DFT results

With DFT-PBE, we obtain for cubic PdFe in Pm-3m (remark: not the ground state) a density of 9.507 g/cm^3, a mean nearest-neighbour distance of 2.640 Å, a unit cell dimension a of 3.049 Å and a mean bond length between the Pd site and its 8 nearest neighbours of 2.640 Å.
With DFT-PBE, we obtain for hexagonal Zr10Al3P3 in P-62m a density of 5.776 g/cm^3, a mean nearest-neighbour distance of 2.754 Å, a unit cell dimension a of 8.037 Å, a unit-cell edge length c of 5.581 Å and a mean bond length between the P site and its 11 nearest neighbours of 2.943 Å.
With DFT-PBEsol, we obtain for cubic Na3Sb a density of 3.073 g/cm^3, a mean nearest-neighbour distance of 3.223 Å, a unit cell dimension a of 7.442 Å and a mean bond length between the Sb site and its 8 nearest neighbours of 3.223 Å. Experiment gives Na3Sb (Na3As type, P63/mmc) a density of 2.67 g/cm³.
Calculations on hexagonal SnGe in P6_3/mmc with DFT-PBE yield a density of 6.348 g/cm^3, a mean nearest-neighbour distance of 2.925 Å, a unit cell dimension a of 4.105 Å, a unit-cell edge length c of 6.858 Å and a min. NN distance for Sn of 2.925 Å.